Simulation summary

* reaction of [Pd(NH2OH)(H2O)3]²⁺ with NH2OH in water to give [Pd(NH2OH)2(H2O)2]²⁺ and H2O, ligand, in any protonation state: hydroxylamine: LC-ωPBE-D3(BJ)/SMD//B3LYP-D4 with no outer waters (remark: the same calculation in ωB97M-V/SMD missed its lab check; the method's mean absolute error on like measurements is 8.8 log units) log10 of the complex formation constant at 25 °C 10.2
* aqueous-phase reaction [Cu(C3H4N2)(H2O)4]²⁺ + C3H4N2 → [Cu(C3H4N2)2(H2O)4]²⁺, ligand, in any protonation state: imidazole: r²SCAN-D4/SMD//B3LYP-D4 with no outer waters (remark: the same calculation in ωB97M-V/SMD missed its lab check; the method's mean absolute error on like measurements is 8.8 log units) log10 of the complex formation constant at 25 °C 6.0